DFT results

LAK on r2SCAN geometries gives an In atom (bonded to 5 O; 3.67 Å from the defect) at an O vacancy holding one H (charge -1; as H on metal; the missing O was bonded to 3 In and 1 Zn; nearest metals In at 1.9 Å, In at 2.2 Å, In at 2.2 Å, In at 2.4 Å and Zn at 2.9 Å) in amorphous In-Ga-Zn oxide (In:Ga:Zn = 4:2:3) (remark: such values missed their lab check, which had only other elements; a learned potential made the glass; it may ionize in a larger cell; metals trap two of the electrons, and in HSE06 such forms are almost never as stable as charge +1) a ¹¹⁵In C_Q of -79 MHz.

r²SCAN predicts that an O atom (bonded to 3 Ga at 1.83 to 1.88 Å) in amorphous In-Ga oxide (In:Ga = 1:1) (defect-free, quenched sample 2) (remark: such values missed their lab check; a learned potential made the glass) has a ¹⁷O quadrupole coupling C_Q (eQV_zz/h) of 5.98 MHz and a quadrupole asymmetry parameter η of 0.31.